cubic Cu₄AlTa (F4̄3m) | EAM (force field) | lowest optical phonon at the zone centre (negative if imaginary) 43.46 cm⁻¹
15R-ZnS (R3m), +3% biaxial strain in the (0001) plane | r2SCAN meta-GGA | energy relative to the unstrained cell 16.73 meV/atom | mean in-plane stress, positive in tension 4.369 GPa
Ba4Sb3AsO14 (C2/m) | r2SCAN meta-GGA | hole mass (harmonic mean over directions) 1.554 m_e | highest zone-centre vibration of the computed cell 754.6 cm⁻¹
orthorhombic Hg₂Be₂STe₃ (Pmm2), -3% biaxial strain in the (001) plane, other dimensions held | optB86b-vdW | energy relative to the unstrained cell 17.72 meV/atom | mean in-plane stress, positive in tension -3.817 GPa
cubic Ni₃MnS₄ (P4̄3m), -1.5% biaxial strain in the (110) plane | v2-sregTM | calculated band gap 0.00 eV
tetragonal Ga₂BAs₃ (I4̄m2), +3% biaxial strain in the (001) plane | HSE06 hybrid DFT | calculated band gap 1.19 eV
orthorhombic Al₃Zn₂Mg (Cmmm) | DFT (PBEsol) | formation energy 0.02 eV/atom
HgScAu2Si2 (P-6m2), +3% biaxial strain in the (0001) plane | PET-OMAD-S (machine-learned potential) | energy relative to the unstrained cell 17.46 meV/atom | mean in-plane stress, positive in tension 4.387 GPa
LiAsCO (Cmcm) | rVV10 | hole mass (harmonic mean over directions) 0.665 m_e | shear modulus (Hill average) 8.07 GPa | Young's modulus (Hill average) 21.77 GPa | Poisson's ratio (Hill average) 0.349
cubic Sn₇InPt₄ (P4̄3m) | PET-OMAD-S (machine-learned potential) | volume 22.2 Å³/atom
laitakarite (Bi4Se3) (R-3m), +1% biaxial strain in the (0001) plane | HSE06+D3(BJ) | calculated band gap 0.00 eV
Ti6Si2As (P-62m) | DFT-LDA (remark: doubtful: it includes the strain energy of another functional's geometry) | formation energy -0.79 eV/atom
trigonal TiSi₃C₄ (P3m1) | DFT (PBEsol) | lowest optical phonon at the zone centre (negative if imaginary) 106.3 cm⁻¹ | mean electronic relative permittivity 10.17 | long-wavelength refractive index (mean over directions) 3.189
tetragonal Ga₃AgBa (I4mm), +2.4% biaxial strain in the (001) plane | r2SCAN+D3(BJ) | mean in-plane stress, positive in tension 1.685 GPa
cubic In₅Mg₃Pd₄ (P4̄3m) | r2SCAN meta-GGA (remark: without LO-TO splitting) | highest zone-center phonon 224 cm-1
cubic AlCu₂Pd (F4̄3m) | BEEF-vdW | density of states within about 0.2 eV of the Fermi level 0.330 states/eV per atom | mean Fermi velocity 10.50 10⁵ m/s | Drude plasma energy (mean over directions) 8.490 eV | resistivity times mean free path, ρλ (mean over directions) 7.287 10⁻¹⁶ Ω m²